crystal & space group & case & expt. & method & remark & result \\
\hline
tetragonal BiOI & P4/nmm & - & - & PBE+D3(BJ) & - & ΔHf -1.2 eV/atom \\
Ni2In3 & P-3m1 & Ga dopant on an In site (GaIn) (6-fold site), substituted fraction x = 1/18 & - & PET-MAD-S 1.6 (machine-learned potential) & - & ΔE_sub -0.2 eV \\
chalcopyrite ZnGeP2 & I-42d & neutral P-on-Ge antisite, 32-atom cell, from the pure elements & - & PET-MAD-S 1.6 (machine-learned potential) & - & energy of formation 0.7 eV \\
orthorhombic tridymite (SiO2) & C2221 & (110) surface, 13.2 Å film & SiO2 (amorphous): ionisation energy = 9.4 eV & HSE06@PBE & - & ionization potential 7.9 eV \\
MnP-type ZrTe & Pnma & (001) facet, d_slab = 10.5 Å & - & DFT-PBE & - & surface energy γ 1.0 J/m2 \\
Y3AlN4 & R-3m & - & - & DFT-PBEsol & - & theoretical largest energy gap near the Fermi level 0.271 eV; theoretical gap between the highest occupied and lowest unoccupied levels 0.271 eV \\
BSb & - & two-dimensional structure & - & DFT-PBEsol & - & cell parameter a 3.713 Å; thickness between the outermost atoms 0.000 Å \\
Hf2GeN4 & Imma & - & - & DFT-PBE & - & electron effective mass m* 0.44 m0 \\
2H-ZnSe & - & (10-10) facet, d_slab = 3.5 Å & ZnSe (F-43m): surface energy = 0.6 J/m² ((110) face, fracture energy, fracture experiments) & DFT (LDA) & doubtful: it includes the strain energy of another functional's geometry & surface energy γ 0.5 J/m2 \\
scheelite-type BaWO4 & I41/a & (001) surface, 9.7 Å film & - & HSE06@PBE & - & theoretical Eg 6.3 eV \\
In3Al2GaZn3O12 & Cm & - & - & DFT-PBEsol & doubtful & directionally averaged hole effective mass (harmonic mean) 1.512 m0 \\
ThRu2B2 & Fddd & (001) facet, d_slab = 5.0 Å & - & DFT-r2SCAN & - & electronic DOS in a window of about ±0.2 eV centered on the Fermi energy 0.280 states/eV per atom \\